Computed values

Formula & Case & Functional & Remark & Result \\
\hline
OH-covered m-HfO$_2$(001) with 7.6 nm⁻² bridge-bonded OH, after one-for-one F-for-OH exchange of 0.9 OH nm⁻² & reaction OH(surface) + HF(g) → F(surface) + H2O(g), 1.05 nm² cell & HSE06//r2SCAN+rVV10 & not checked against measurements & mean reaction energy (from zero up to this coverage) -0.49 eV \\
(2×1) Si(100) with H on every dimer atom, one each, after 6.8 nm⁻² of the H is displaced by F & reaction H(surface) + HF(g) → F(surface) + H2(g), 1.18 nm² cell & RPBE//r2SCAN+rVV10 & r2SCAN+rVV10 missed its lab check on metals & mean reaction energy (from zero up to this coverage) -0.80 eV; mean reaction energy (from 5.1 per nm² up to this coverage) -0.76 eV \\
Al(111) + 3.6 S/nm² (adsorbed on the bare surface) & reaction 1/2 S2(g) → S(surface), 0.83 nm² cell & rev-vdW-DF2//r2SCAN+rVV10 & r2SCAN+rVV10 missed its lab check & mean reaction energy (from zero up to this coverage) -2.60 eV; mean reaction energy (from 1.2 per nm² up to this coverage) -2.59 eV \\
Mo(100) + 15.2 F/nm² (adsorbed on the bare surface) & reaction 1/2 F2(g) → F(surface), 0.79 nm² cell & RPBE//r2SCAN+rVV10 & r2SCAN+rVV10 missed its lab check; r2SCAN+rVV10's magnetism here may be an artefact & mean reaction energy (from zero up to this coverage) -3.55 eV; mean reaction energy (from 10.1 per nm² up to this coverage) -2.75 eV \\